Calculated properties

Within RPBE, diffusion of the pair of substitutional In and a vacancy on Al sites along the Σ5 (310)[001] symmetric tilt grain boundary in L12 Al3Sc (remark: not checked against measurements) is found to have a segregation energy from the same defect in bulk Al3Sc (negative if bound) of -1.15 eV.